Simulation summary

At the PET-OMat-S (machine-learned potential) level, MgCd₂Zn₂S₅ (space group Imm2) shows a VRH shear modulus G of 22.72 GPa, a Hill Young's modulus EH of 60.41 GPa, a VRH Poisson's ratio of 0.329, a vL (polycrystal) of 4.790 km/s, an aggregate shear-wave velocity VS of 2.416 km/s and a Debye temperature derived from elastic moduli of 283.4 K.
According to PBEsol, Mg3ZnSi2O8 (space group Cm) (+2% uniaxial strain along [001]) has an E_strain of 3.055 meV per atom and a σ_uniaxial (tensile > 0) of 5.499 GPa.
At the rMS-RPBEl level, TaNbW₂ (space group Fm3̄m) shows a ΔHf of -0.08 eV/atom.
At the r²SCAN level, CaAlTaO₅ (space group C2/c) shows an average nearest-neighbor distance around Al (CN = 4) of 1.757 Å.